First-principles data

r2SCAN-D4//ωB97X-D3(BJ) predicts that the gas-phase dissociative ionization e⁻ + Si(SiMe3)Cl3 → SiCl3⁺ + SiMe3 + 2 e⁻ (remark: not checked against measurements) has a minimum energy thermochemically required for the reaction at 0 K of 11.27 eV.
r2SCAN-D4//ωB97X-D3(BJ) gives the MnO⁺ + F + 2e⁻ channel in electron ionization of gaseous MnOF (remark: not checked against measurements) a minimum energy thermochemically required for the reaction at 0 K of 13.59 eV.
PBE0-D3(BJ)//ωB97X-D3(BJ) gives the gas-phase dissociative electron attachment e⁻ + GeCl3(NiPr2) → GeCl2(NiPr2)⁻ + Cl (remark: not checked against measurements) a minimum energy thermochemically required for the reaction at 0 K of 0.81 eV.
r2SCAN-D4//ωB97X-D3(BJ) predicts that dissociative electron attachment to gas-phase TiF3(NH2) yielding TiF2(NH2)⁻ + F (remark: not checked against measurements; a ground state's spin is unsure) has a minimum energy thermochemically required for the reaction at 0 K of 5.61 eV.
r2SCAN-D4//ωB97X-D3(BJ) predicts that the gas-phase dissociative ionization e⁻ + Ga(OEt)2 → Ga(OEt)⁺ + OEt + 2 e⁻ (remark: not checked against measurements; a structure keeps a stray imaginary mode) has a minimum energy thermochemically required for the reaction at 0 K of 10.35 eV.
PBE0-D3(BJ)//ωB97X-D3(BJ) gives the gas-phase ion-pair formation e⁻ + ZrOBr2 → ZrBr2⁺ + O⁻ + e⁻ (remark: not checked against measurements) a minimum energy thermochemically required for the reaction at 0 K of 13.15 eV.
ωB97M-V//ωB97X-D3(BJ) gives the gas-phase dissociative ionization e⁻ + SeHPh → SePh + H⁺ + 2 e⁻ (remark: not checked against measurements) a minimum energy thermochemically required for the reaction at 0 K of 16.45 eV.
PBE0-D3(BJ)//ωB97X-D3(BJ) predicts that the gas-phase ion-pair formation e⁻ + W(CO)5(NCMe) → W(CO)4(NCMe)⁻ + CO⁺ + e⁻ (NCMe: acetonitrile) (remark: not checked against measurements) has a minimum energy thermochemically required for the reaction at 0 K of 14.54 eV.
r2SCAN-D4//ωB97X-D3(BJ) predicts that dissociative ionization of gaseous HfHF2 into HfF2 + H⁺ + 2 e⁻ by electron impact (remark: not checked against measurements; the spin-orbit correction may lower a closed shell slightly too much) has a minimum energy thermochemically required for the reaction at 0 K of 16.74 eV.
PBE0-D3(BJ)//ωB97X-D3(BJ) predicts that the gas-phase dissociative ionization e⁻ + N(OH) → N⁺ + OH + 2 e⁻ (remark: not checked against measurements) has a minimum energy thermochemically required for the reaction at 0 K of 17.96 eV.
PBE0-D3(BJ)//ωB97X-D3(BJ) gives the gas-phase dissociative ionization e⁻ + GeH2(NH2) → GeH(NH2) + H⁺ + 2 e⁻ (remark: not checked against measurements) a minimum energy thermochemically required for the reaction at 0 K of 15.36 eV.
CCSD(T)//ωB97X-D3(BJ) predicts that dissociative electron attachment to gas-phase SiHCl yielding SiCl⁻ + H (remark: not checked against measurements) has a minimum energy thermochemically required for the reaction at 0 K of 1.88 eV.